With r2SCAN, we obtain for ZnGeAsP (space group I2₁2₁2₁, #24) a Kurtz–Perry effective second-harmonic generation coefficient dKP of 110 pm/V, a d_max for E(2ω) ∥ E(ω) of 150 pm/V and a Miller coefficient of 0.087 pm/V.

Calculations on ordered Cd₀.₅Zn₀.₅Se₀.₅S₀.₅ (space group P3m1, #156) with r2SCAN yield a Cd RMS displacement per axis at 0 K of 0.046 Å, a Zn RMS displacement per axis at 0 K of 0.049 Å, a Se RMS displacement per axis at 0 K of 0.043 Å and a S RMS displacement per axis at 0 K of 0.052 Å.

Calculations on InGaWO6 (space group P-31c) with r2SCAN yield an average In vibrational frequency ωav of 159 cm^-1, an average Ga vibrational frequency ωav of 225 cm^-1, an average W vibrational frequency ωav of 182 cm^-1 and an average O vibrational frequency ωav of 468 cm^-1.

With r2SCAN, we obtain for rhombohedral europium oxyfluoride a heat capacity per unit mass at constant volume and 298 K of 0.343 J/(g K).